First-principles data

Within HSE06 hybrid DFT, interstitial H in amorphous In-W oxide (In:W = 5:1) (mean over 3 sites with 3 In around the site) (remark: a learned potential made the glass; probably too shallow; leaves out levels buried in the valence band) is found to have a position of the filled H Kohn–Sham state relative to the CBM at charge -1 of -2.58 eV.